Calculated properties

We ran r2SCAN ΔSCF on a Zn atom (neighbours O at 1.95, 2.09, 2.14 and 2.46 Å; H at 1.67 Å; nearest metal Zn at 2.88 Å; 1.67 Å from the defect) at an O vacancy holding one H (charge +1; as H on metal; the missing O was bonded to 1 Ga and 2 Zn; nearest metals Zn at 1.7 Å, Zn at 2.0 Å, Ga at 2.9 Å, Ga at 3.0 Å and Ga at 3.4 Å) in non-crystalline Ga-Zn oxide of metal composition Ga:Zn = 1:1 (remark: not checked against measurements; a learned potential made the glass; without the cell's charged background, about 0.2 eV higher per unit of positive charge) and found that its Zn 2p core-level shift (CLS) from the mean Zn binding energy in the pristine film is 0.56 eV.